Calculated properties

r²SCAN+rVV10 on rev-vdW-DF2 geometries gives an ordered monolayer of the carboxylic acid C12H24O2 (R-COOH → RCOO* + ½ H2, R = undecyl) on bare Cu(100) surface (2-molecule cell, 5.26 molecules/nm²) (remark: this kind of calculation missed its lab check; such changes were mostly too negative) a change in work function on coating of -0.94 eV.